Calculated properties

Calculations on CuInAl4S8 (space group R3m) with DFT (r2SCAN) yield an ordinary index of refraction no (E ⊥ c) of 2.519 and a refractive index nc (E ∥ c) of 2.540.
Calculations on GaAl2N3 (space group Cc) with DFT (r2SCAN) yield a refractive index n for polarisation along θ = 40° from z, φ = 180° from x of 2.152 and a refractive index n for polarisation along θ = 50° from z, φ = 0° from x of 2.154.